GFN1-xTB (tight binding) gives 2H-WSe2 (-1.2% (0001) biaxial strain) a total energy per atom referenced to zero strain of 3.493 meV/atom and a ⟨σ∥⟩ (tension positive) of -2.540 GPa. LDA predicts that Ba2HfTiO6 [P4/mmm, no. 123] (remark: doubtful: the cells may differ in a second way, such as a distortion that only some of them made, so their differences needn't come from the stated change) has a mass per unit volume of 7.524 g cm⁻³ and a nearest-neighbor distance averaged over all atoms of 2.159 Å. PBE gives NaBiSSe [R3m] (remark: doubtful) a hole eff. mass (directional harmonic avg.) of 0.790 m_0. PET-OMAD-S (machine-learned potential) predicts that beta-PbF2 (+2.4% biaxial (001) strain at constant perpendicular cell length) has a total energy per atom referenced to zero strain of 8.965 meV/atom and a ⟨σ∥⟩ (tension positive) of 3.454 GPa. PBE gives GaSc2InN4 [I4/mmm, no. 139] a ΔHf of -0.84 eV/atom. rev-vdW-DF2 predicts that NiSnS3 [R3m, no. 160] has a lattice constant a of 3.573 Å, a c lattice constant of 25.06 Å, a mass per unit volume of 4.919 g cm⁻³, a nearest-neighbor distance averaged over all atoms of 2.429 Å, a shortest S–neighbor distance in the first coordination shell of 2.333 Å and a longest S bond length in the first coordination shell of 2.560 Å. PET-OMat-S (machine-learned potential) predicts that CuAu-ordered In0.5Ga0.5Sb [P-4m2, no. 115] has an atomic volume of 33.2 A^3/atom. r2SCAN predicts that ordered NiAs0.5Sb0.5 [P-6m2, no. 187] has an atomic volume of 15.7 A^3/atom.